K4S8Sc3U in R-3m, no. 166 by r²SCAN -> mean atoms-in-molecules (AIM) charge on K 0.80 e, mean atoms-in-molecules (AIM) charge on Sc 1.87 e, mean atoms-in-molecules (AIM) charge on U 1.99 e, mean atoms-in-molecules (AIM) charge on S -1.35 e
Ag3NiSc4 in P4/mmm, no. 123 by r²SCAN -> mean atoms-in-molecules (AIM) charge on Sc 1.52 e, mean atoms-in-molecules (AIM) charge on Ni -1.67 e, mean atoms-in-molecules (AIM) charge on Ag -1.47 e